- Zr3CrN4 (space group Pm-3m), on the lattice of HfZr3N4: DFT (PBE) calculated band gap E$_{g}$ 0.00 eV
- LaAlSe$_{3}$ (space group I-4m2): GW (G0W0@PBE) calculated band gap E$_{g}$ 1.20 eV
- cubic LaAlO$_{3}$, +3.38% shear deformation between [001] and [110]: DFT (PBEsol) calculated band gap E$_{g}$ 3.35 eV; vs experiment: unstrained LaAlO3 (perovskite, R-3c): band gap 5.6 eV
- TiVO$_{4}$ (space group I-4m2), ε_[001] = +3.6%, uniaxial: HSE06 hybrid DFT calculated band gap E$_{g}$ 0.00 eV
- Li$_{2}$H$_{2}$OSe (space group Pm): PBE0@PBE calculated band gap E$_{g}$ 3.76 eV
- anatase HfO$_{2}$ (space group I4$_{1}$/amd), +3.6% shear deformation between [110] and [001]: TPSS calculated band gap E$_{g}$ 4.62 eV; vs experiment: unstrained HfO2 (phase not stated): band gap 5.5 eV
- GeSi3O8 (space group P3): LAK calculated band gap E$_{g}$ 5.23 eV
- HfSiC$_{2}$ (space group R3m): HSE06@PBE calculated band gap E$_{g}$ 2.09 eV
- WTiO4 (space group Pmn21), at 8 GPa: vdW-DF-cx calculated band gap E$_{g}$ 0.00 eV
- Al5As4Sb (space group I-4m2), -0.5% biaxial strain in the (001) plane: HSEsol calculated band gap E$_{g}$ 1.75 eV
- InGaAl2O6 (space group R3): PBE+D3(BJ) calculated band gap E$_{g}$ 3.01 eV
- LiScS$_{2}$ (space group P3m1), using the LiGaS$_{2}$ cell parameters: GW (G0W0@PBE) calculated band gap E$_{g}$ 3.38 eV
- GaB7N8 (space group Imm2), at 1 GPa: B3LYP calculated band gap E$_{g}$ 2.73 eV
- Ni$_{2}$Cu$_{3}$ (space group C2/m), (001) plane strained biaxially by -1.2%: DFT (PBE) calculated band gap E$_{g}$ 0.00 eV
- Sr$_{3}$Hf$_{2}$SnO$_{9}$ (space group P4/mmm), under an applied pressure of 5 GPa: DFT (PBE) calculated band gap E$_{g}$ 3.10 eV
- TiRu$_{3}$Al$_{6}$ (space group Amm2): DFT (PBE) calculated band gap E$_{g}$ 0.00 eV